First-principles data

Ti3C2As (space group P63/mmc) (-2% biaxial strain in the (10-10) plane) was studied in r2SCAN+D3(BJ), where its near-Fermi-level density of states (DOS, window half-width ≈ 0.4 eV) equals 0.376 states/eV per atom, its E_strained − E_unstrained equals 9.802 meV atom⁻¹ and its half-trace of the in-plane stress tensor (compression negative) equals -7.398 GPa.